Calculated properties

Ag$_2$ClBr (P4/nmm, No. 129) by GFN1-xTB (tight binding) -> softest optical mode frequency at q = 0 (negative if unstable) 11.39 cm⁻¹
ScInN2 (P4/mmm), -1% uniaxial strain along [001] by PET-MAD-S 1.6 (machine-learned potential) -> softest optical mode frequency at q = 0 (negative if unstable) 169.4 cm⁻¹
Cu2InAlO4 (P-3m1) by MACE-MPA-0 (machine-learned potential) -> softest optical mode frequency at q = 0 (negative if unstable) 48.40 cm⁻¹
W$_2$MoTe$_6$, isolated sheet by PET-OMAD-S (machine-learned potential) -> softest optical mode frequency at q = 0 (negative if unstable) 73.72 cm⁻¹
B20 CoGe (P213), at 20 GPa by RPBE -> softest optical mode frequency at q = 0 (negative if unstable) 155.5 cm⁻¹
CuAu-I ordered GaInAs$_2$ by PBE -> softest optical mode frequency at q = 0 (negative if unstable) 62.28 cm⁻¹
FeSiAs (F$\bar{4}$3m, No. 216) by MACE-MPA-0 (machine-learned potential) -> softest optical mode frequency at q = 0 (negative if unstable) 166.5 cm⁻¹
silicon carbide (P6$_3$/mmc, No. 194) by r²SCAN+rVV10 -> softest optical mode frequency at q = 0 (negative if unstable) 27.12 cm⁻¹
copper chromium disulfide (R3m, No. 160), (0001) biaxial strain, ε = +1% by PET-OMat-S (machine-learned potential) -> softest optical mode frequency at q = 0 (negative if unstable) 78.83 cm⁻¹
MoTe$_4$Br, isolated sheet, uniaxially strained in-plane by +2%, normal to a shortest lattice vector by PBEsol -> softest optical mode frequency at q = 0 (negative if unstable) 20.95 cm⁻¹
rammelsbergite (nickel diarsenide), ε_[010] = +3.6%, uniaxial by r2SCAN -> softest optical mode frequency at q = 0 (negative if unstable) 122.5 cm⁻¹
hafnium nitride bromide, isolated sheet, strained +3% along both in-plane axes by PBE -> softest optical mode frequency at q = 0 (negative if unstable) 49.30 cm⁻¹
iridium oxide (P4$_2$/mnm, No. 136), [001] axis strained by +2%, remaining dimensions unchanged by PBEsol -> softest optical mode frequency at q = 0 (negative if unstable) 176.9 cm⁻¹
lithium hydride (Fm$\bar{3}$m, No. 225), ε_[110] = -3%, uniaxial by PBE -> softest optical mode frequency at q = 0 (negative if unstable) 545.6 cm⁻¹
Rb$_2$SbNbO$_6$ (Fm$\bar{3}$m, No. 225) by PBEsol -> softest optical mode frequency at q = 0 (negative if unstable) 142.8 cm⁻¹, orientationally averaged electronic relative permittivity ε$_r$,∞ 5.166, long-wavelength index of refraction (isotropic average) 2.273, refractive index difference n$_e$ − n$_o$ 0.000
rhombohedral LaGaO$_3$, (0001) biaxial strain, ε = -1.2% by PBE -> softest optical mode frequency at q = 0 (negative if unstable) -47.90 cm⁻¹
BiPb$_2$ScO$_6$ (Fm$\bar{3}$m, No. 225) by MACE-MPA-0 (machine-learned potential) -> softest optical mode frequency at q = 0 (negative if unstable) -181.7 cm⁻¹
Ga$_3$InAs$_2$Sb$_2$ (P3m1, No. 156), (0001) biaxial strain, ε = +1.6% by PET-MAD-S 1.6 (machine-learned potential) -> softest optical mode frequency at q = 0 (negative if unstable) 34.65 cm⁻¹
Al5P2As3 (R3m) by GFN1-xTB (tight binding) -> softest optical mode frequency at q = 0 (negative if unstable) 41.10 cm⁻¹
lead zirconate (Amm2, No. 38), [010] axis strained by +1.5%, remaining dimensions unchanged by PBEsol -> softest optical mode frequency at q = 0 (negative if unstable) -71.14 cm⁻¹
Al$_5$AgTe$_8$ (F$\bar{4}$3m, No. 216) by PET-MAD-S 1.6 (machine-learned potential) -> softest optical mode frequency at q = 0 (negative if unstable) 53.32 cm⁻¹
YCuOS (Pmm2), +1.6% biaxial strain in the (001) plane by MACE-MPA-0 (machine-learned potential) -> softest optical mode frequency at q = 0 (negative if unstable) 91.82 cm⁻¹
MnCrAl2 (Fm-3m) by LDA -> softest optical mode frequency at q = 0 (negative if unstable) 223.2 cm⁻¹
NbSiC$_2$ (P3m1, No. 156) by MACE-MPA-0 (machine-learned potential) -> softest optical mode frequency at q = 0 (negative if unstable) 17.43 cm⁻¹